First-principles data

r²SCAN predicts that an O atom (bonded to 1 In, 2 Ga and 1 Zn; 3.75 Å from the defect) at interstitial H (charge -1; as a hydroxyl; nearest metals Ga at 2.5 Å, Ga at 2.7 Å, In at 2.8 Å, Ga at 3.2 Å and Zn at 3.2 Å) in amorphous form of InGaZnO4 (remark: not checked against measurements; a learned potential made the glass; it may ionize in a larger cell; metals trap two of the electrons, and in HSE06 such forms are almost never as stable as charge +1; includes a lasting rearrangement of the glass; without the cell's charged background, about 0.2 eV higher per unit of positive charge; with the core hole its sign may differ) has an initial-state O 1s binding-energy shift (relative to its element's mean in the defect-free film) of 0.55 eV and an initial-state O 1s binding-energy shift (relative to the same atom without the defect) of 0.03 eV.